DFT results

formula & space group & system & theory & remark & result \\
\hline
SnGeSe4 & P-42c & (101) surface, 15.1 Å film & BEEF-vdW & - & electron affinity 5.0 eV \\
Na4InRh3Se8 & R-3m & - & MGGAC & - & mean electron effective mass 0.41 electron masses \\
MnO$_{7}$SnSr$_{3}$ & I4mm & - & r²SCAN & not the ground state & volume 13 Å³ per atom \\
AuPdSb$_{2}$ & P-3m1 & - & HSE06 & - & calculated band gap 0.0 eV \\
MgBeSi2P4 & I-4 & - & GW (G0W0 from r²SCAN) & - & calculated widest gap near the Fermi level 2.067 eV; calculated gap between filled and empty levels 2.067 eV \\
Ga$_{2}$Mn$_{2}$Sn & - & thin (0001)-oriented layer, around 15 Å in thickness, indices relative to the ordered structure's axes, outermost Ga exchanged for Al & PBEsol & - & work function 4.4 eV \\
Ti3Cu2Al4 & C2/m & (010) surface, 8.5 Å film & r²SCAN+rVV10 & - & calculated band gap 0.0 eV \\
HgZn4STe4 & Cm & - & HSE06 & - & calculated band gap 0.7 eV \\